DFT results

r2SCAN meta-GGA run on Mg6Ir [Cmcm] finished: volumetric mass density = 3.99 g cm⁻³, formation energy ΔEcp relative to the most competing phases = 42 meV/atom, cohesive energy = 2.68 eV/atom, total DOS at the Fermi energy = 0.44 per eV per atom
r2SCAN meta-GGA run on Sc2FeCo5B2 [P4/mbm] finished: volumetric mass density = 6.94 g cm⁻³, formation energy ΔEcp relative to the most competing phases = 2 meV/atom, cohesive energy = 5.28 eV/atom, total DOS at the Fermi energy = 0.20 per eV per atom
r2SCAN meta-GGA run on Na4PbO4 [Cmcm] finished: volumetric mass density = 4.31 g cm⁻³, formation energy ΔEcp relative to the most competing phases = 39 meV/atom, cohesive energy = 3.47 eV/atom
r2SCAN meta-GGA run on Sc3Se [Pnma] finished: volumetric mass density = 4.06 g cm⁻³, formation energy ΔEcp relative to the most competing phases = 24 meV/atom, cohesive energy = 4.54 eV/atom, total DOS at the Fermi energy = 0.27 per eV per atom
r2SCAN+rVV10 run on Na3CuTe2 [Pnma] finished: volumetric mass density = 4.04 g cm⁻³, formation energy ΔEcp relative to the most competing phases = 43 meV/atom, cohesive energy = 2.90 eV/atom
r2SCAN+rVV10 run on ordered CdTe0.8S0.2 [P3m1] finished: volumetric mass density = 5.63 g cm⁻³, formation energy ΔEcp relative to the most competing phases = 33 meV/atom, cohesive energy = 2.51 eV/atom
r2SCAN meta-GGA run on La2IrAu [P21/m] finished: volumetric mass density = 10.62 g cm⁻³, formation energy ΔEcp relative to the most competing phases = 21 meV/atom, cohesive energy = 5.48 eV/atom, total DOS at the Fermi energy = 0.69 per eV per atom
r2SCAN+U run on CuV4O11 [Cm] finished: volumetric mass density = 3.99 g cm⁻³, formation energy ΔEcp relative to the most competing phases = 34 meV/atom
rev-vdW-DF2 run on ordered MoTe0.5Se1.5 [P3m1] finished: volumetric mass density = 7.12 g cm⁻³, formation energy ΔEcp relative to the most competing phases = 19 meV/atom
r2SCAN meta-GGA run on Sc6Co2Ru [Immm] finished: volumetric mass density = 4.80 g cm⁻³, formation energy ΔEcp relative to the most competing phases = 56 meV/atom, cohesive energy = 4.68 eV/atom, total DOS at the Fermi energy = 0.57 per eV per atom
r2SCAN meta-GGA run on Sr3Ir2O7 [P2/c] finished: volumetric mass density = 7.94 g cm⁻³, formation energy ΔEcp relative to the most competing phases = 31 meV/atom, cohesive energy = 5.32 eV/atom
r2SCAN meta-GGA run on Al2GeO5 [Pnnm] finished: volumetric mass density = 3.79 g cm⁻³, formation energy ΔEcp relative to the most competing phases = 22 meV/atom, cohesive energy = 5.90 eV/atom
r2SCAN meta-GGA run on ZrV2H4 [I41/a] finished: volumetric mass density = 5.63 g cm⁻³, formation energy ΔEcp relative to the most competing phases = 58 meV/atom, cohesive energy = 3.85 eV/atom, total DOS at the Fermi energy = 0.46 per eV per atom
r2SCAN meta-GGA run on FeCo4Al [C2/m] finished: volumetric mass density = 7.74 g cm⁻³, formation energy ΔEcp relative to the most competing phases = 57 meV/atom, cohesive energy = 4.72 eV/atom, total DOS at the Fermi energy = 0.73 per eV per atom
rev-vdW-DF2 run on HgTeSe2 [P42/mmc] finished: volumetric mass density = 6.32 g cm⁻³, formation energy ΔEcp relative to the most competing phases = 94 meV/atom, total DOS at the Fermi energy = 0.19 per eV per atom
r2SCAN+U run on Cd6MnO8 [Fm-3m] finished: volumetric mass density = 7.16 g cm⁻³, formation energy ΔEcp relative to the most competing phases = 18 meV/atom